{"compound": "Ce2EuS2F4", "space_group": "I4/mmm", "method": "r2SCAN meta-GGA", "Eu–F nearest-neighbor distance [Å]": 2.46, "Ce–F nearest-neighbor distance [Å]": 2.62, "Ce–S nearest-neighbor distance [Å]": 2.90}
{"compound": "hafnium chromium silicide Hf₂Cr₃Si", "space_group": "#166", "method": "r2SCAN meta-GGA", "nearest-neighbour Cr–Cr distance [Å]": 2.49, "Cr–Si nearest-neighbor distance [Å]": 2.53, "Hf–Cr nearest-neighbor distance [Å]": 2.92}
{"compound": "copper palladium oxide CuPd₂O₅", "space_group": "#15", "method": "r2SCAN meta-GGA", "Cu–O nearest-neighbor distance [Å]": 1.78, "Pd–O nearest-neighbor distance [Å]": 1.95}
{"compound": "Fr₃H₂I", "space_group": "#164", "method": "r2SCAN+rVV10", "Fr–H nearest-neighbor distance [Å]": 3.27, "Fr–I nearest-neighbor distance [Å]": 3.83}
{"compound": "C12H12N4O3", "space_group": "P-1", "method": "r2SCAN+rVV10", "H–O nearest-neighbor distance [Å]": 0.97, "H–N nearest-neighbor distance [Å]": 1.02, "C–H nearest-neighbor distance [Å]": 1.08, "C–O nearest-neighbor distance [Å]": 1.23, "C–N nearest-neighbor distance [Å]": 1.29, "nearest-neighbour C–C distance [Å]": 1.39}
{"compound": "rubidium chromium titanium sulfide Rb₂CrTiS₄", "space_group": "#70", "method": "r2SCAN+rVV10", "Ti–S nearest-neighbor distance [Å]": 2.28, "Cr–S nearest-neighbor distance [Å]": 2.32, "Rb–S nearest-neighbor distance [Å]": 3.47}
{"compound": "Ag-Au compound Ag₃Au₁₃", "space_group": "#38", "method": "r2SCAN meta-GGA", "Ag–Au nearest-neighbor distance [Å]": 2.90, "nearest-neighbour Au–Au distance [Å]": 2.90}
{"compound": "tungsten gallium silicide W₂GaSi₃", "space_group": "#99", "method": "r2SCAN meta-GGA", "W–Si nearest-neighbor distance [Å]": 2.58, "nearest-neighbour Si–Si distance [Å]": 2.64, "Ga–Si nearest-neighbor distance [Å]": 2.65}
{"compound": "ScHf3C4", "space_group": "P2/c", "method": "r2SCAN meta-GGA", "Hf–C nearest-neighbor distance [Å]": 2.29, "Sc–C nearest-neighbor distance [Å]": 2.34}
{"compound": "Ti-W-Ir compound TiWIr₆", "space_group": "#187", "method": "r2SCAN meta-GGA", "nearest-neighbour Ir–Ir distance [Å]": 2.71, "W–Ir nearest-neighbor distance [Å]": 2.71, "Ti–Ir nearest-neighbor distance [Å]": 2.72}
{"compound": "LaY2Mg3RhIr2", "space_group": "Amm2", "method": "r2SCAN meta-GGA", "Mg–Rh nearest-neighbor distance [Å]": 2.66, "Mg–Ir nearest-neighbor distance [Å]": 2.76, "Y–Ir nearest-neighbor distance [Å]": 2.98, "La–Ir nearest-neighbor distance [Å]": 3.02}
{"compound": "europium yttrium selenide EuY₂Se₃", "space_group": "#164", "method": "r2SCAN+rVV10", "Y–Se nearest-neighbor distance [Å]": 2.86, "Eu–Se nearest-neighbor distance [Å]": 2.99}
{"compound": "Zr₄Nb₂C₃Sb₃", "space_group": "#15", "method": "r2SCAN meta-GGA", "Nb–C nearest-neighbor distance [Å]": 2.24, "Zr–C nearest-neighbor distance [Å]": 2.33, "Zr–Sb nearest-neighbor distance [Å]": 2.96}
{"compound": "potassium silver plutonium chloride KAgPu₂Cl₈", "space_group": "#10", "method": "r2SCAN+rVV10", "Pu–Cl nearest-neighbor distance [Å]": 2.66, "Ag–Cl nearest-neighbor distance [Å]": 2.68, "K–Cl nearest-neighbor distance [Å]": 3.00}
{"compound": "Y₆C₂S", "space_group": "#12", "method": "r2SCAN meta-GGA", "Y–C nearest-neighbor distance [Å]": 2.45, "Y–S nearest-neighbor distance [Å]": 2.70}
{"compound": "ScMgZnSn", "space_group": "Pmmm", "method": "r2SCAN meta-GGA", "Mg–Zn nearest-neighbor distance [Å]": 2.99, "Sc–Sn nearest-neighbor distance [Å]": 2.99}